Computed values

Mg in place of one Ru atom in the top plane of the Ru(0001) surface by BEEF-vdW on rescaled rev-vdW-DF2 geometries (remark: the same calculation in rev-vdW-DF2 missed its lab check on pure metals) => substitution energy (Mg taken from solid Mg, Ru returned to solid Ru) -0.96 eV, segregation energy (from the like site 4.2 Å deep, negative if this site is favored) -1.54 eV